Calculated properties

Calculations on the reaction Hf(MeCp)2Me2 → C14H19Hf* + H* (by C-H scission; Hf(MeCp)2Me2 = dimethylbis(methylcyclopentadienyl)hafnium) at a full inhibitor layer of acetylacetone (enol) (bound by Hacac → C5H7O2* + ½ H2; 2.7 per nm²) on clean W(110) (supercell area 1.48 nm², p_gas = 10 Pa) with transition-state theory on r2SCAN+rVV10 (remark: not checked against measurements; a product has no bond to the surface, and might desorb; with estimated vibrations) yield a log10 of the reverse rate constant in s⁻¹ at 250 °C of 2.1.
With transition-state theory on ωB97M-V//r2SCAN+rVV10, we obtain for the reaction Ru(C5H5)(CO)2* + H2 → RuH(C5H5)(CO)2* + H* (with that H on an atom that held the fragment) on β-Si3N4(0001) with 6.0 OH and 6.0 NH per nm², carrying the product of O-H* + RuCpEt(CO)2 → O-Ru(C5H5)(CO)2* + C2H6 (supercell area 1.50 nm², p_gas = 10 Pa) (remark: not checked against measurements; a product has no bond to the surface, and might desorb; other bonds change too; the slab has a lower form) a log10 of the reverse rate constant in s⁻¹ at 250 °C of -6.7.
Calculations on the reaction O-H* + Ta(NtBu)(NMe2)3 → O-Ta(NtBu)(NMe2)2* + HNMe2 (Ta(NtBu)(NMe2)3 = (tert-butylimido)tris(dimethylamido)tantalum) at a full inhibitor layer of (dimethylamino)trimethylsilane (bound by SiMe3(NMe2) + H* → SiC3H9* + C2H7N; 2.8 per nm²), less one molecule per cell, on amorphous SiO2 surface with an OH density of 4.1 nm⁻² (supercell area 1.45 nm², p_gas = 10 Pa) with transition-state theory on optB88-vdW//r2SCAN+rVV10 (remark: not checked against measurements; includes a rearrangement of the surface; one patch of a glass that a learned potential made; the slab has a lower form; with estimated vibrations) yield a log10 of the reverse rate constant in s⁻¹ at 250 °C of 6.5 and a log10 of the reactive uptake coefficient at 250 °C of 0.0.
Calculations on the reaction HfCpCl3 → C5H4Cl3Hf* + H* (by C-H scission, on the surface's metal atoms; HfCpCl3 = trichloro(cyclopentadienyl)hafnium) on bare TaN(100), cubic phase, distorted (supercell area 1.54 nm², p_gas = 10 Pa) with transition-state theory on optB88-vdW//r2SCAN+rVV10 (remark: r2SCAN+rVV10 missed its lab check on sticking probabilities; a structure isn't fully relaxed; its electronic state is in doubt; the ideal slab's distortion is peculiar to this cell; with estimated vibrations) yield a log10 of the reverse rate constant in s⁻¹ at 250 °C of -2.1 and a log10 of the reactive uptake coefficient at 250 °C of 0.0.
With transition-state theory on r2SCAN+rVV10, we obtain for the reaction Ru(PhEt)(Et-chd) → Ru(PhEt)* + Et-chd* (Ru(PhEt)(Et-chd) = (1-ethyl-1,4-cyclohexadiene)(ethylbenzene)ruthenium) on clean Co(0001) (supercell area 1.47 nm², p_gas = 10 Pa) (remark: this method missed its lab check on sticking probabilities; from a constrained structure, not a true saddle; with estimated vibrations) a log10 of the reverse rate constant in s⁻¹ at 250 °C of -7.7 and a log10 of the reactive uptake coefficient at 250 °C of 0.0.
Calculations on the reaction N-H* + MoCl5 → N-MoCl4* + HCl on amorphous Si2N2O (1.7 NH2/nm², 3.4 OH/nm², 3.4 NH/nm²) (supercell area 1.18 nm², p_gas = 10 Pa) with transition-state theory on rev-vdW-DF2//r2SCAN+rVV10 (remark: this method missed its lab check on sticking probabilities; its edge-sharing tetrahedra may be unusually reactive; one patch of a glass that a learned potential made; the adsorbed by-product has given its proton to another atom; the slab has a lower form; with estimated vibrations) yield a log10 of the reverse rate constant in s⁻¹ at 250 °C of 2.3.
Calculations on the reaction Ru(dmpd)* + H2 → RuH(dmpd)* + H* (with that H on an atom that held the fragment) on hydroxylated monoclinic ZrO2(-111), with 4.5 bridging OH per nm², carrying the product of O-H* + Ru(dmpd)2 → O-Ru(dmpd)* + Hdmpd (1.33 nm² cell, gas at 10 Pa) with transition-state theory on HSE06-D3(BJ)//r2SCAN+rVV10 (remark: not checked against measurements; the precursor's own reaction is doubtful) yield a log10 of the reverse rate constant in s⁻¹ at 250 °C of 5.0.
With transition-state theory on rev-vdW-DF2//r2SCAN+rVV10, we obtain for the reaction ZnEt2 → ZnEt* + Et* (ZnEt2 = diethylzinc) at a full inhibitor layer of aniline (bound by aniline → C6H6N* + ½ H2; 4.5 per nm²), less one molecule per cell, on TiN(100) (clean surface) (supercell area 1.78 nm², p_gas = 10 Pa) (remark: not checked against measurements; with estimated vibrations) a log10 of the reverse rate constant in s⁻¹ at 250 °C of 9.2.
Calculations on the reaction O-H* + MoF6 → O-MoF5* + HF on (001)-oriented monoclinic HfO2 with an aminated surface of 3.8 NH2 bridges and 3.8 OH bridges per nm² (supercell area 1.06 nm², p_gas = 10 Pa) with transition-state theory on rev-vdW-DF2//r2SCAN+rVV10 (remark: this method missed its lab check on sticking probabilities; a lower path may exist; the slab has a lower form) yield a log10 of the reverse rate constant in s⁻¹ at 250 °C of 9.8 and a log10 of the reactive uptake coefficient at 250 °C of -3.3.
Calculations on the reaction Ru(EtCp)2 → C14H17Ru* + H* (by C-H scission; Ru(EtCp)2 = bis(ethylcyclopentadienyl)ruthenium) at a full inhibitor layer of aniline (bound by aniline → C6H6N* + ½ H2; 4.3 per nm²), less one molecule per cell, on NiAl(110) (clean surface) (supercell area 0.92 nm², p_gas = 10 Pa) with transition-state theory on rev-vdW-DF2//r2SCAN+rVV10 (remark: not checked against measurements; with estimated vibrations) yield a log10 of the reverse rate constant in s⁻¹ at 250 °C of 1.5 and a log10 of the reactive uptake coefficient at 250 °C of -15.7.
With transition-state theory on rev-vdW-DF2//r2SCAN+rVV10, we obtain for the reaction Hf(NMe2)4 → C8H23HfN4* + H* (by C-H scission; Hf(NMe2)4 = tetrakis(dimethylamido)hafnium) at a full inhibitor layer of aniline (bound by aniline → C6H6N* + ½ H2; 3.4 per nm²), less one molecule per cell, on clean tungsten-terminated WC(0001) (supercell area 0.88 nm², p_gas = 10 Pa) (remark: not checked against measurements; the layer has a lower form; with estimated vibrations) a log10 of the reverse rate constant in s⁻¹ at 250 °C of 8.9 and a log10 of the reactive uptake coefficient at 250 °C of -4.3.
With transition-state theory on HSE06-D3(BJ)//r2SCAN+rVV10, we obtain for the reaction O-H* + Mo(NMe2)4 → O-Mo(NMe2)3* + HNMe2 (Mo(NMe2)4 = tetrakis(dimethylamido)molybdenum) on amorphous WO3 slab with a surface OH density of 4.1 per nm², modeling the native oxide on tungsten (supercell area 1.46 nm², p_gas = 10 Pa) (remark: r2SCAN+rVV10 missed its lab check on sticking probabilities; a lower path may exist; its electronic state is in doubt; one patch of a glass that a learned potential made) a log10 of the reverse rate constant in s⁻¹ at 250 °C of 6.0 and a log10 of the reactive uptake coefficient at 250 °C of 0.0.
With transition-state theory on HSE06-D3(BJ)//r2SCAN+rVV10, we obtain for the reaction [C4H9O3P]H* + Ru(EtCp)2 → [C4H9O3P]Ru(EtCp)* + EtCpH (Ru(EtCp)2 = bis(ethylcyclopentadienyl)ruthenium) at a full inhibitor layer of butylphosphonic acid (bound by BuPO3H2 + OH* → PC4H10O3* + H2O; 3.4 per nm²) on amorphous MoO3 with 4.1 OH/nm² (model of the native oxide on Mo) (supercell area 1.46 nm², p_gas = 10 Pa) (remark: not checked against measurements; a structure isn't fully relaxed; its electronic state is in doubt; may be too low, as electrons probably enter the slab's coarsely sampled conduction band; one patch of a glass that a learned potential made; with estimated vibrations) a log10 of the reverse rate constant in s⁻¹ at 250 °C of 1.5, a −kB d ln k_des/d(1/T) of the gaseous product at 250 °C of 1.80 eV and a log10 of the first-order rate constant for desorption of the gaseous product in s⁻¹ at 250 °C of 1.0.
Calculations on the reaction C3H9OSi* + H2 → C3H10OSi + H* at a full inhibitor layer of (dimethylamino)trimethylsilane (bound by SiMe3(NMe2) + H* → SiC3H9* + C2H7N; 2.8 per nm²) on native cobalt oxide, modelled as wurtzite CoO(0001) with 5.7 bridging OH/nm² (supercell area 1.40 nm², p_gas = 10 Pa) with transition-state theory on optB88-vdW//r2SCAN+rVV10 (remark: r2SCAN+rVV10 missed its lab check on layers' densities and losses; this method nearly closes the oxide's gap) yield a log10 of the reverse rate constant in s⁻¹ at 250 °C of 11.8, a −kB d ln k_des/d(1/T) of the gaseous product at 250 °C of 1.03 eV, a log10 of the first-order rate constant for desorption of the gaseous product in s⁻¹ at 250 °C of 8.3 and a log10 of the reactive uptake coefficient at 250 °C of -12.1.
Calculations on the reaction Ru(acac)3 → C15H20O6Ru* + H* (by C-H scission; Ru(acac)3 = tris(acetylacetonato)ruthenium) on clean Pt(111) (supercell area 1.67 nm², p_gas = 10 Pa) with transition-state theory on rev-vdW-DF2//r2SCAN+rVV10 (remark: this method missed its lab check on sticking probabilities) yield a log10 of the reverse rate constant in s⁻¹ at 250 °C of -0.1.
With transition-state theory on r2SCAN+rVV10, we obtain for the reaction O-H* + MoCl5 → O-MoCl4* + HCl on GaN(0001) with every outermost Ga atom capped, 75% by OH and 25% by H2O (supercell area 1.05 nm², p_gas = 10 Pa) (remark: this method missed its lab check on sticking probabilities; a higher saddle may lie on the way; a lower, reacted state exists; other bonds change too; the polar slab has an unscreened field; the slab has a lower form) a log10 of the reverse rate constant in s⁻¹ at 250 °C of 6.6 and a log10 of the reactive uptake coefficient at 250 °C of -0.2.
Calculations on the reaction Ru(tmm)(CO)3 → Ru(tmm)(CO)2* + CO* (Ru(tmm)(CO)3 = tricarbonyl(trimethylenemethane)ruthenium) at a full inhibitor layer of benzenethiol (bound by PhSH → C6H5S* + ½ H2; 1.9 per nm²), less one molecule per cell, on bare Ru(0001) (1.57 nm² cell, gas at 10 Pa) with transition-state theory on optB88-vdW//r2SCAN+rVV10 (remark: not checked against measurements; an unconfirmed saddle; the inhibitors move aside, over an unknown barrier; with estimated vibrations) yield a log10 of the reverse rate constant in s⁻¹ at 250 °C of 10.2 and a log10 of the gross forward rate per site in s⁻¹ at 250 °C, not corrected for the reverse reaction of 4.2.
With transition-state theory on r2SCAN+rVV10, we obtain for the reaction C2F3O2* + H2O → CF3COOH + OH* at a full inhibitor layer of CF3COOH (bound by CF3COOH → C2O2F3* + ½ H2; 6.1 per nm²) on clean Cu(111) (supercell area 1.48 nm², p_gas = 10 Pa) (remark: this method missed its lab check on layers' densities and losses) a log10 of the reverse rate constant in s⁻¹ at 250 °C of 10.0, a −kB d ln k_des/d(1/T) of the gaseous product at 250 °C of 1.12 eV, a log10 of the prefactor of desorption of the gaseous product in s⁻¹ at 250 °C of 18.9, a log10 of the first-order rate constant for desorption of the gaseous product in s⁻¹ at 250 °C of 8.2 and a log10 of the reactive uptake coefficient at 250 °C of -4.7.
Calculations on the reaction Hf(OtBu)4 → Hf(OtBu)3* + OtBu* (Hf(OtBu)4 = tetrakis(tert-butoxo)hafnium) on amorphous Al2O3 with 7.2 × 10¹⁴ F atoms/cm² (supercell area 2.22 nm², p_gas = 10 Pa) with transition-state theory on ωB97M-V//r2SCAN+rVV10 (remark: r2SCAN+rVV10 missed its lab check on sticking probabilities; a higher saddle may lie on the way; an unconfirmed saddle; one patch of a glass that a learned potential made; the slab has a lower form; with estimated vibrations) yield a log10 of the reverse rate constant in s⁻¹ at 250 °C of -0.7 and a log10 of the reactive uptake coefficient at 250 °C of 0.0.
With transition-state theory on r2SCAN+rVV10, we obtain for the reaction C3H7Si* → C3H7* + Si* at a full inhibitor layer of trichloro(propyl)silane (bound by Si(nPr)Cl3 → SiC3H7* + 3 Cl*; 2.0 per nm²) on clean Mo(110) (in-plane cell area 1.54 nm²) (remark: this method missed its lab check on layers' densities and losses; other bonds change too; the products may lie far above their lowest places; with estimated vibrations) a log10 of the reverse rate constant in s⁻¹ at 250 °C of 7.9.
With transition-state theory on HSE06-D3(BJ)//r2SCAN+rVV10, we obtain for the reaction MoF6 → MoF5* + F* (with one of the surface's O pulled off it and onto the Mo) on amorphous InGaZnO4 with 6.9 OH per nm² (1.16 nm² cell, gas at 10 Pa) (remark: r2SCAN+rVV10 missed its lab check on sticking probabilities; a lower, reacted state exists; an approximate top, which may be no true saddle; one patch of a glass that a learned potential made; other bonds change too; the saddle covers only part of the step; the saddle may be that of another motion; the slab has a lower form; with estimated vibrations) a log10 of the reverse rate constant in s⁻¹ at 250 °C of 10.4.
With transition-state theory on rev-vdW-DF2//r2SCAN+rVV10, we obtain for the reaction Ru(EtCp)* + H2 → RuH* + EtCpH on Si(100)-(2×1), with one H on each dimer atom, carrying the product of Si-H* + Ru(EtCp)(dmpd) → Si-Ru(EtCp)* + Hdmpd (supercell area 1.18 nm², p_gas = 10 Pa) (remark: not checked against measurements; other bonds change too; the reference surface relaxed to a lower form; the saddle may be that of another motion) a log10 of the reverse rate constant in s⁻¹ at 250 °C of 3.6.
With transition-state theory on rev-vdW-DF2//r2SCAN+rVV10, we obtain for the reaction O-H* + Hf(NMe2)4 → O-Hf(NMe2)3* + HNMe2 (Hf(NMe2)4 = tetrakis(dimethylamido)hafnium) at a full inhibitor layer of pyridine (bound by pyridine → pyridine*; 1.9 per nm²), less one molecule per cell, on disordered RuO2 layer on Ru(0001), with 3.8 OH per nm² (a model of ruthenium's native oxide) (1.57 nm² cell, gas at 10 Pa) (remark: not checked against measurements; from a constrained structure, not a true saddle; its electronic state is in doubt; one patch of a glass that a learned potential made; with estimated vibrations) a log10 of the reverse rate constant in s⁻¹ at 250 °C of 11.1 and a log10 of the reactive uptake coefficient at 250 °C of 0.0.
With transition-state theory on optB88-vdW//r2SCAN+rVV10, we obtain for the reaction Ru(tmm)(CO)3 → Ru(tmm)(CO)2* + CO* (Ru(tmm)(CO)3 = tricarbonyl(trimethylenemethane)ruthenium) at a full inhibitor layer of aniline (bound by aniline → C6H6N* + H*; 2.7 per nm²), less one molecule per cell, on bare NiSi(010), in the setting Pnma, whose b is the shortest axis (1.13 nm² cell, gas at 10 Pa) (remark: not checked against measurements; from a constrained structure, not a true saddle; the slab has a lower form; the top may be a constrained point on the way into the layer; with estimated vibrations) a log10 of the reverse rate constant in s⁻¹ at 250 °C of 1.6.